- asymmetric Σ9[1-10](771)/(-5-57) tilt GB of an fcc Ir bicrystal: RPBE (remark: the same calculation in r2SCAN missed its lab check; may depend on the cell's size) σ<sub>GB</sub> (grain boundary energy) 1.314 J m-2
- (Ca, Ti)-codoped w-Al<sub>0.75</sub>Sc<sub>0.25</sub>N with Ca on 8.33% and Ti on 8.33% of cation sites, stress-free, one quasi-random Al28Sc12Ti4Ca4N48 cell: LDA ε<sub>11</sub>^S (static, ⊥ c) 10.63, ε<sub>33</sub>^S (static) 15.14
- magnesium on the indium site with added hydrogen near the interface of a-Al<sub>2</sub>O<sub>3</sub> on a-In<sub>3</sub>GaZn<sub>2</sub>O<sub>8</sub>, 2.4 Å into the amorphous In3GaZn2O8 from interface 1: HSE06 (remark: one site in one model; not checked against measurements) binding energy (positive if bound) relative to interstitial H 5.3 Å into the amorphous In<sub>3</sub>GaZn<sub>2</sub>O<sub>8</sub>, Fermi level at the CBM of amorphous In<sub>3</sub>GaZn<sub>2</sub>O<sub>8</sub> 0.35 eV
- the gas-phase reaction ZnMe(acac) → Zn(acac) + Me, acac: acetylacetonato: r2SCAN-D4//PBE0-D3(BJ) (remark: the same calculation in ωB97M-V missed its lab check) bond dissociation energy at 298 K (as an enthalpy) 289.9 kJ/mol